{"compound": "bare W(110)", "system": "reaction Hf(MeCp)2Me(OMe) → C14H19HfO* + H* (by C-H scission; Hf(MeCp)2Me(OMe) = methoxo(methyl)bis(methylcyclopentadienyl)hafnium) at a full inhibitor layer of 3-hexyne (bound by hexyne → C6H9* + ½ H2; 3.4 per nm²), less one molecule per cell,, 1.48 nm² cell, gas at 10 Pa", "method": "transition-state theory on optB88-vdW//r²SCAN+rVV10", "remark": "not checked against measurements; an unconfirmed saddle; assumes that the H is carried off; with estimated vibrations", "log10 of net reaction events per site per second at 150 °C, disregarding competing reactions": -3.4, "log10 of net reaction events per site per second at 250 °C, disregarding competing reactions": -3.6, "log10 of net reaction events per site per second at 350 °C, disregarding competing reactions": -3.6}
{"compound": "α-quartz SiO2", "space_group": "P3221", "system": "P–C defect pair (PSi–CSi), charge 0, spin 1/2, about C1 symmetry, nucleus: O with 1 C at 1.35 Å and 1 Si at 1.61 Å, 1.35 Å from the atom with the most spin", "method": "hybrid DFT (HSE06)", "remark": "this charge is never the stable one", "isotropic hyperfine interaction with the oxygen-17 nucleus [MHz]": -51.3, "anisotropic ¹⁷O hyperfine coupling constant b (A∥ = a + 2b) [MHz]": -14.9, "nuclear quadrupole coupling constant of ¹⁷O [MHz]": -10.1, "EFG asymmetry parameter η": 0.04, "Voronoi spin population of the atom [electrons]": 0.087, "s-projected spin magnetization within the atom's PAW sphere [electrons]": 0.005}
{"compound": "formation of RhHClI(CO)2 from RhCl(CO)2 and HI by gas-phase oxidative addition", "method": "r²SCAN-D4//ωB97X-D3(BJ)", "remark": "the same calculation in ωB97M-V missed its lab check on transition metals' reaction enthalpies", "ΔH_rxn at 298 K [kJ mol⁻¹]": -76.6}
{"compound": "magnesium and niobium co-doped GaN, hexagonal BN-like polymorph with planarity enforced, 4.17% and 2.08% of cation sites respectively", "system": "cell and ions relaxed to zero stress, single Ga45Mg2NbN48 SQS cell", "method": "DFT (r2SCAN)", "remark": "not checked against measurements", "energy relative to the wurtzite-type (B4) structure [meV per formula unit]": 437.3}
{"compound": "CH3C(O)O + O → CH2C(O)O + OH reaction with all species adsorbed on Ir(111)", "method": "harmonic transition-state theory on optB88-vdW//rev-vdW-DF2", "remark": "the same calculation in rev-vdW-DF2 missed its lab check on barriers", "log10 k_fwd (s⁻¹ per site, unit coverages) at 200 °C": -6.0, "log10 k_fwd (s⁻¹ per site, unit coverages) at 300 °C": -2.8, "log10 k_fwd (s⁻¹ per site, unit coverages) at 400 °C": -0.6, "log10 of the reverse reaction rate per site in s⁻¹ at unit coverages and 300 °C": 4.5}
{"compound": "CHCHCHCC + O → CCHCHCC + OH reaction with all species adsorbed on Mo(111)", "method": "harmonic transition-state theory on rev-vdW-DF2", "remark": "this method missed its lab check on barriers", "log10 k_fwd (s⁻¹ per site, unit coverages) at 200 °C": 5.0, "log10 k_fwd (s⁻¹ per site, unit coverages) at 300 °C": 6.4, "log10 k_fwd (s⁻¹ per site, unit coverages) at 400 °C": 7.5, "log10 of the reverse reaction rate per site in s⁻¹ at unit coverages and 300 °C": 11.2}
{"compound": "IrSi", "space_group": "Pnma", "system": "randomly placed Si vacancies, 3.0 per 100 lattice sites, or 6% of the Si sites", "method": "DFT (PBEsol)", "remark": "part may come from the host's own distortion; a cell changed shape, which a film might not allow", "r.m.s. atomic displacement √⟨u²⟩ relative to the lattice sites [Å]": 0.12, "largest principal strain against the perfect crystal at equal volume (in any cell, uncertain by up to 2 points) [%]": 6.7}
{"compound": "otherwise hydrogen-covered silicon (001)-(2×1) surface with SB steps in the rebonded configuration", "system": "reaction SiH2Cl2(g) → SiH2Cl* + Cl* (dissociative adsorption) at the two atoms of the upper terrace's last dimer (bare Si and bare Si), 4.73 nm² surface cell", "method": "transition-state theory on r²SCAN+rVV10", "remark": "this method missed its lab check on barriers", "log₁₀ of the rate of crossing the barrier from the gas, per free site, in s⁻¹, at p = 1 Torr and T = 400 °C": 2.1, "log₁₀ of the rate of crossing the barrier from the gas, per free site, in s⁻¹, at p = 1 Torr and T = 600 °C": 2.0, "log₁₀ of the rate of crossing the barrier from the gas, per free site, in s⁻¹, at p = 1 Torr and T = 800 °C": 1.9, "log₁₀ of the rate of crossing the barrier from the gas, per free site, in s⁻¹, at p = 1 Torr and T = 1000 °C": 1.9, "log10 k (s⁻¹) for barrier crossing from the adsorbed state, 400 °C": 10.9, "log10 k (s⁻¹) for barrier crossing from the adsorbed state, 600 °C": 11.1}
{"compound": "amorphous hydrogenated silicon carbonitride (a-SiCN:H) containing 39 at.% hydrogen (Si36N22C28H54 model)", "system": "reaction Si-C + HF → Si-F + H-C of one molecule with one Si-C bond, minimum over the sampled bonds of this type", "method": "rev-vdW-DF2 on r²SCAN+rVV10 geometries", "remark": "the same calculation in r2SCAN+rVV10 missed its lab check on reaction energies; the glass is a bond-switching model", "E(product) − E(empty glass) − E(free molecule) [eV]": -2.42}
{"compound": "a-InZnO (In:Zn = 1:3)", "system": "Zn atom (bonded to 4 O; 3.83 Å from the defect) at an O vacancy (charge 0; the missing O was bonded to 1 In and 3 Zn; nearest metals Zn at 1.6 Å, Zn at 1.8 Å, In at 1.9 Å, Zn at 3.1 Å and Zn at 3.2 Å)", "method": "HSE06 on r²SCAN geometries", "remark": "such values missed their lab check; a learned potential made the glass; it may ionize in a larger cell; the sign means little, as η is near 1", "⁶⁷Zn C_Q [MHz]": 27.3}
{"compound": "initially bare NiO(100), after replacing 5.8 O per nm² by 2 Cl each", "system": "1.38 nm² cell", "method": "r²SCAN+rVV10", "remark": "a rebuilt layer, which a real surface needn't reach", "q_Cl from Bader charge analysis, averaged over added Cl with 3 Ni in the first coordination shell [e]": -0.60, "r(Cl-Ni), average bond length for added Cl atoms bonded to 3 Ni [Å]": 2.424}
{"compound": "substrate-free HfO2 film with a thickness of 8 cation layers, cut parallel to the (011) plane of the polar Pca21 crystal", "system": "in-plane lattice biaxially strained by -3%, c is the polar axis, negative face decorated with H⁺ and positive face with OH⁻, each at 1 per 35 Å²", "method": "r²SCAN+rVV10", "remark": "not checked against measurements; it may have no barrier to the lower form; only metastable", "effective coordination number in cation layer 7, counted from the positively polarized surface": 6.9, "effective coordination number in cation layer 8, counted from the positively polarized surface": 5.4}